Q: What does WC give for B2PAs (space group No. 160) (+2.4% biaxial strain in the (10-10) plane)?
A: The electron band mass is 0.30 mₑ.

Task: estimate the r²SCAN+D3(BJ) result for C2N2S3 (space group Pnma) (remark: doubtful: it relaxed to a cell whose proportions differ from the given one's by over 8%).
Answer: electron band mass 0.81 mₑ

Q: What does BLYP give for GaSiP (space group R3m)?
A: The electron band mass is 0.12 mₑ.

Q: What does GGA-PBEsol give for In2CaSe4 (space group No. 111)?
A: The electron band mass is 0.18 mₑ.

Q: What does GGA-PBEsol give for AlO (space group No. 92)?
A: The electron band mass is 1.10 mₑ.

Q: What does r²SCAN give for Sr2Ta2O7 (space group Cmc21) (+3% biaxial strain in the (001) plane)?
A: The electron band mass is 0.83 mₑ.

Q: What does r²SCAN give for GaYN2 (space group No. 12)?
A: The electron band mass is 0.44 mₑ.

Task: estimate the rVV10 result for CaB2Te4 (space group No. 87).
Answer: electron band mass 0.51 mₑ

Q: What does r²SCAN give for HgTlN3O6 (space group R3)?
A: The electron band mass is 0.54 mₑ.

Task: estimate the r²SCAN+D3(BJ) result for α-As2Te3 (space group No. 12) (+1.5% shear strain between [001] and [010]).
Answer: electron band mass 0.14 mₑ
In the lab, unstrained As2Te3 (C2/m) shows an electron mass of 0.36 m_e (300 K).

Q: What does HSE give for Al7As4Sb3 (space group No. 146)?
A: The electron band mass is 0.32 mₑ.

Task: estimate the r²SCAN result for Y2C3N6 (space group No. 12) (+2% uniaxial strain along [010]).
Answer: electron band mass 0.80 mₑ

Task: estimate the r²SCAN result for Cd3Mg3S4Se2 (space group No. 156) (+1.5% biaxial strain in the (0001) plane).
Answer: electron band mass 0.21 mₑ

Q: What does GGA-PBEsol give for Cu2SiSe3 (space group No. 36)?
A: The electron band mass is 0.08 mₑ.

Task: estimate the GLLB-SC result for ordered MgSn0.5Si0.5As2 (space group No. 82) (+2% biaxial strain in the (100) plane).
Answer: electron band mass 0.13 mₑ

Task: estimate the GGA-PBEsol result for NbBi3O7 (space group No. 20).
Answer: electron band mass 0.60 mₑ

Q: What does r²SCAN give for BiInRbH (space group No. 156)?
A: The electron band mass is 0.04 mₑ.

Task: estimate the DFT-LDA result for C9Fe3O9Te2 (space group No. 2) (at 1.5 GPa).
Answer: electron band mass 3.55 mₑ

Q: What does MS2 give for IrInF6 (space group No. 148)?
A: The electron band mass is 1.40 mₑ.

Task: estimate the r²SCAN result for BaGeS2O8 (space group No. 166) (remark: doubtful).
Answer: electron band mass 1.28 mₑ

Q: What does r²SCAN give for Bi2CaGeO6 (space group No. 146)?
A: The electron band mass is 0.83 mₑ.

Q: What does TASK give for SnMgF6 (space group No. 225)?
A: The electron band mass is 0.84 mₑ.

Q: What does SCAN+rVV10 give for Hf2CN4 (space group No. 164)?
A: The electron band mass is 0.94 mₑ.

Q: What does MS0 give for VBaAsO6 (space group No. 163)?
A: The electron band mass is 1.11 mₑ.